First-principles data

transition-state theory on optB88-vdW//r2SCAN+rVV10 (no better than guessing on published processes) run on bare W(110) versus amorphous Si3N4 with 4.3 NH2 and 4.3 NH per nm², initial uptake of HfCl4 after the inhibitor acetylacetone (enol) (100 Pa; a full layer wherever it stays), precursor pressure of 10 Pa (remark: r2SCAN+rVV10 missed its lab check on sticking probabilities; first steps on ideal surfaces, not a film's selectivity; one patch of a glass that a learned potential made; the limits are for a further step that takes 1 s or no time; the slab has a lower form; this approach missed its lab check on selectivity; uptake on Si3N4 may be too high; uptake on W(110) is rough) finished: lower bound on the orders of magnitude by which uptake is faster on W(110) than on Si3N4 at 150 °C = -16.9, lower bound on the orders of magnitude by which uptake is faster on W(110) than on Si3N4 at 250 °C = 4.1, lower bound on the orders of magnitude by which uptake is faster on W(110) than on Si3N4 at 350 °C = 1.5, upper limit of the log10 uptake-rate ratio W(110)/Si3N4 at 150 °C = 15.9, upper limit of the log10 uptake-rate ratio W(110)/Si3N4 at 250 °C = 13.0, upper limit of the log10 uptake-rate ratio W(110)/Si3N4 at 350 °C = 11.1